{"compound": "Ba3Mg3Pd3Zn2Cd", "space_group": "Cm, #8", "method": "r2SCAN", "mean distance from Zn to its 6 nearest neighbours [Å]": 2.768, "mean distance from Cd to its 6 nearest neighbours [Å]": 2.866}